DFT results

r2SCAN gives a Zn atom (bonded to 4 O; 2.09 Å from the defect) at an O vacancy (charge +2; the missing O was bonded to 2 Ga and 2 Zn; nearest metals Zn at 2.1 Å, Ga at 2.2 Å, Ga at 2.5 Å, Zn at 2.6 Å and Zn at 3.1 Å) in amorphous Ga-Zn oxide (Ga:Zn = 1:2) (remark: not checked against measurements; a learned potential made the glass; includes a lasting rearrangement of the glass; without the cell's charged background, about 0.2 eV higher per unit of positive charge; with the core hole its sign may differ) an initial-state contribution to the Zn 1s binding energy shift from the average over Zn atoms in the defect-free film of 0.00 eV and an initial-state zinc 1s core-electron binding energy minus that of the same atom without the defect of -0.17 eV.

r2SCAN+rVV10 with HSE06 band edges gives As on Mg's site in MgZnSe2 in P-4m2 (an ordered alloy, with the pure elements as reservoirs) (remark: not checked against measurements) a formation energy for E<sub>F</sub> in the middle of the band gap of 4.01 eV and a preferred defect charge q with the electron chemical potential at mid-gap of 1 e.

r2SCAN + T-matrix gives phosphorus vacancies in GaP (charge state +3) (remark: not checked against measurements; the defect's scattering is probably a little low; a charged defect's resonance can depend on the cell's size; a lower structure may have been missed; this charge state may not be the stable one) a lowest resonant phonon-scattering frequency, sharp or broad, from the scattering phase shifts of 2.8 THz.

r2SCAN+rVV10 predicts that a surface Si atom (bonded to F and 2 Si, and to C of the adsorbate; 1.4 Å below the adsorbate-free surface's top heavy atom) beside reacted HCOOH (inserted into a surface Si-Si bond) on Si(100)-(2×1):F with F–Si–Si–F dimers (coverage 0.85 × 10¹⁴ cm⁻²) (remark: other products may be lower) has a r(Si-F) of 1.61 Å, a minimum Si–Si bond length of 2.34 Å, a Si-Si bond length (max) of 2.36 Å and a substrate–adsorbate bond distance d(Si–C) of 1.93 Å.

r2SCAN predicts that a Ti dopant on an Al site in AlAs (spin magnetic moments of 1 and 2 μB in charge states 0 and -1, respectively) (remark: such energies were too low in their lab check) has a vertical emission energy for radiative electron capture at charge state 0 of 0.16 eV, an E<sub>abs</sub> for electron photoemission to the conduction band from q = -1 (vertical) of 0.38 eV, a vertical luminescence energy for valence-band hole capture, initial defect charge -1 of 1.43 eV and a vertical photoionization energy for hole emission from charge state 0 of 1.65 eV.

harmonic transition-state theory on rev-vdW-DF2 predicts that CH<sub>2</sub>CH(CH)O(ads) → CHCH(CH)O(ads) + H(ads) on the Rh(100) surface (remark: this method missed its lab check on barriers) has a log₁₀ of the forward rate constant k<sub>f</sub> (s⁻¹) at 200 °C of 7.7, a log₁₀ of the forward rate constant k<sub>f</sub> (s⁻¹) at 300 °C of 8.6, a log₁₀ of the forward rate constant k<sub>f</sub> (s⁻¹) at 400 °C of 9.3 and a log10 k<sub>b</sub> (s⁻¹ per site, unit coverages) at 300 °C of 8.1.

r2SCAN with HSE06 band edges gives an Au dopant on an Al site in monoclinic ordered Ga<sub>0.125</sub>Al<sub>0.875</sub>N in Cm, monoclinic (atomically ordered alloy, substitution at the 2a Wyckoff site, 4 neighbouring N atoms, average site–N distance 1.90 Å) (remark: a charge may not be stable) an upper limit of the stable charge-state range of 2 e.

r2SCAN on HSE06 geometries gives Rh on Al's site in alpha-Al2O3 in R-3c (charge -2, spin 1, about C3 symmetry, nucleus: Al with 6 O at 1.91 to 1.93 Å, 2.66 Å from the atom with the most spin) a ²⁷Al nuclear quadrupole coupling constant (NQCC) of 1.46 MHz and a spin density integrated over the atom's Voronoi cell of -0.004 electrons.

HSE06 + transition-state theory with a kT/h prefactor gives a Si dangling bond (backed by two Si and one O) near the interface of SiO2 on Si0.75Ge0.25(001) strained to Si (0.7 Å into the Si0.75Ge0.25 from interface 2, total charge 0, reaction: Si-F → bare Si + F in a nearby bond) (remark: one path at one site in one model; a lower spin state wasn't relaxed; not checked against measurements) a log10(forward rate / 1 s⁻¹) at 125 °C of -24.0, a log10(forward rate / 1 s⁻¹) at 400 °C of -8.7, a log₁₀(k<sub>r</sub> / s⁻¹) at 125 °C of 2.5 and a log₁₀(k<sub>r</sub> / s⁻¹) at 400 °C of 7.0.

r2SCAN predicts that an O atom (bonded to 1 In and 3 Zn; 3.65 Å from the defect) at an O vacancy (charge +2; the missing O was bonded to 1 In and 3 Zn; nearest metals Zn at 2.1 Å, Zn at 2.1 Å, In at 2.5 Å, Zn at 2.8 Å and In at 3.3 Å) in a-InZnO (In:Zn = 1:3) (remark: not checked against measurements; a learned potential made the glass; without the cell's charged background, about 0.2 eV higher per unit of positive charge; with the core hole its sign may differ) has an initial-state contribution to the O 1s binding energy shift from the average over O atoms in the defect-free film of 0.21 eV and an initial-state oxygen 1s core-electron binding energy minus that of the same atom without the defect of 0.00 eV.

rev-vdW-DF2 gives SiHCl<sub>3</sub>* → SiCl<sub>3</sub>* + H* on Co/Si-terminated CoSi(100) with 0.6 iPr-dad per nm² (1.56 nm² cell, iPr-dad: 1,4-diisopropyl-1,4-diazabutadiene) (remark: this method missed its lab check on clean surfaces' barriers; the clean surface's value is doubtful; the clean surface's cell may differ in width) a change in transition-state energy from the clean surface, with both energies relative to the gas of -0.37 eV.

transition-state theory on r2SCAN+rVV10 predicts that the reaction Si-OH + CH3OH → Si-OCH3 + H2O of one molecule with one Si-OH bond in OH-containing amorphous SiO<sub>2</sub> (OH/Si molar ratio 1/6, cell composition Si<sub>36</sub>O<sub>75</sub>H<sub>6</sub>) (r(Si–O) = 1.61 Å, θ(Si–O–H) = 120°, one bond selected for low E<sub>TS</sub>, attacked Si CN = 4 (O), leaving O CN = 1 (H) + 1 (Si)) (remark: not checked against measurements; the glass is a bond-switching model; may be several orders of magnitude too high; no tunnelling or back reaction) has a log10 of the first-order rate constant in s⁻¹ at 25 °C for a molecule adjacent to the bond of -1.2 and a log10 of the number of reactions per bond per second at 25 °C when equilibrated with the gas at 1 bar of -3.5.